Computed values

1. tetragonal (P42/nmc) phase of Hf0.25Zr0.75O2 doped with Al on 6.25% of cation sites, with 1.56% of the O sites vacant for charge compensation, cell and ions relaxed to zero stress, single Zr23Hf7Al2O63 SQS cell: DFT-LDA (remark: the same calculation in r2SCAN+rVV10 missed its lab check) total energy relative to the ferroelectric orthorhombic phase (Pca21) -5.1 meV per formula unit
2. t-Hf0.5Zr0.5O2 (P42/nmc) with 3.12% N on the anion sites and 1.56% compensating O vacancies (per O site), epitaxially strained to the (001) plane of the polar phase at -2% biaxial strain, in its own lowest-energy orientation, single Hf16Zr16O61N2 SQS: r²SCAN (remark: not checked against measurements; the tetragonal cell is distorted, and is tetragonal only on average) mean high-frequency relative permittivity 5.00
3. the reaction SiH2I2* → SiH2I* + I* on Si-terminated tetragonal MoSi2(112) precovered with 4.0 PF3 per nm², 1.24 nm² cell: harmonic transition-state theory on optB88-vdW//rev-vdW-DF2 (remark: the same calculation in rev-vdW-DF2 missed its lab check on clean surfaces' barriers; the layer has a lower arrangement that the search missed; the surface itself rearranges; counts from the reactant's rearranged layer; the top may be too high, as its layer is in a higher form than the reactant's; the search may have missed a lower arrangement of the layer; any barrier to entering the layer is left out; only an estimate, as no saddle converged) log₁₀ of the reaction probability per gas-surface collision at 300 °C, without blocking by the layer -3.1
4. short-circuited Mo(110)/HfO2(001)/Mo(110) capacitor with a polar Pca2_1 film, 8 cation planes thick, bcc Mo strained to fit the film, abrupt single-domain model, polarization counted from cubic fluorite, with 1 O removed for each outermost cation at its top interface, polarized toward the top interface: RPBE on r²SCAN+rVV10 geometries (remark: not checked against measurements) electric field across the film thickness (negative when opposing the polarisation) -5.6 MV/cm